PBEsol run on Ac2HfN2Se2 (I4/mmm, no. 139) finished: lowest optical phonon at the zone centre (negative if imaginary) = 67.39 cm⁻¹, onset of strong absorption (10 per μm) = 2.423 eV, reflectance at 589 nm = 29.83 %, refractive index at 589 nm = 3.375, extinction coefficient at 589 nm = 0.312, refractive index at 193 nm = 2.181
PBEsol run on TiPtNi2Ge2 (P4mm, no. 99) finished: lowest optical phonon at the zone centre (negative if imaginary) = 60.38 cm⁻¹
PET-OMAD-S (machine-learned potential) run on In3Ga2NAs4 (Cm, no. 8) finished: lowest optical phonon at the zone centre (negative if imaginary) = 43.93 cm⁻¹
EAM (force field) run on NiPdAu7 (P-31m) finished: lowest optical phonon at the zone centre (negative if imaginary) = 28.91 cm⁻¹
PET-OMat-S (machine-learned potential) run on NbRu2RhAl2 (P4mm, no. 99) finished: lowest optical phonon at the zone centre (negative if imaginary) = 105.5 cm⁻¹
EAM (force field) run on Ta2WMo6 (C2/m, no. 12) finished: lowest optical phonon at the zone centre (negative if imaginary) = 121.3 cm⁻¹
rVV10 run on ordered HfS0.2Se1.8 (P3m1, no. 156) finished: lowest optical phonon at the zone centre (negative if imaginary) = 12.30 cm⁻¹
PET-MAD-S 1.6 (machine-learned potential) run on Pd3Sn4 (R-3m, no. 166) finished: lowest optical phonon at the zone centre (negative if imaginary) = 61.12 cm⁻¹
r2SCAN run on CoAgSb6 (R-3) finished: lowest optical phonon at the zone centre (negative if imaginary) = 37.84 cm⁻¹
r2SCAN+D3(BJ) run on C18H8B2N4O4 (P-1, no. 2) finished: lowest optical phonon at the zone centre (negative if imaginary) = 38.04 cm⁻¹
PET-OMat-S (machine-learned potential) run on Co4Pt3Ni3 (P3m1, no. 156) finished: lowest optical phonon at the zone centre (negative if imaginary) = 28.17 cm⁻¹
PET-OMat-S (machine-learned potential) run on HfMo3N2 (P4mm, no. 99) finished: lowest optical phonon at the zone centre (negative if imaginary) = 105.4 cm⁻¹